Calculated properties

When Al3SbAs2 [Imm2, #44] is calculated with HSE, the calculated energy band gap is 1.62 eV.
When CaYFe3NiSi4 [Pmm2, #25] (spin-restricted) is calculated with r²SCAN, the calculated energy band gap is 0.00 eV.
We ran HSE on Mg2P2O6·10H2O [Cm, #8] and found that its calculated energy band gap is 6.00 eV.
We ran r²SCAN on Fe2TiAl [Fm-3m] and found that its calculated energy band gap is 0.00 eV.
We ran HSE on Cr2V2O2(BO4)(PO4) [C2, #5] and found that its calculated energy band gap is 3.20 eV.
When Au3B7O13Cl [F-43c] is calculated with HSE, the calculated energy band gap is 2.13 eV.
When Fe2PdS4 [P4122, #91] is calculated with r2SCAN+rVV10, the calculated energy band gap is 0.00 eV.
We ran r2SCAN+rVV10 on CoSiTe4 [C2/m] and found that its calculated energy band gap is 0.37 eV.
When Rb2AuSn [I-4c2, #120] is calculated with HSE, the calculated energy band gap is 1.15 eV.
We ran r²SCAN on SrSiB2O6 [P212121] and found that its calculated energy band gap is 5.54 eV.
We ran r²SCAN on Mo2Ni3Si [P63/mmc, #194] and found that its calculated energy band gap is 0.00 eV.
We ran GW (G₀W₀@HSE06) on CdSiP2 chalcopyrite and found that its calculated energy band gap is 2.33 eV. When CdSiP2 (I-42d) is measured, the band gap is 2.2 eV (chalcopyrite, 0 K).
When BaSrBe4P4 [Cmmm, #65] is calculated with HSE, the calculated energy band gap is 1.14 eV.
When Ca2Bi2SiO4(PO4)2 [P1, #1] is calculated with HSE, the calculated energy band gap is 4.51 eV.
We ran HSE on MgSiO3 [Pmma] and found that its calculated energy band gap is 5.83 eV. Measurements on MgSiO3 (enstatite, Pbca) find a band gap of 8.8 eV (300 K, normal-incidence specular reflectance).
We ran r²SCAN on Sr2Mg3O5 [C2/m, #12] and found that its calculated energy band gap is 3.98 eV.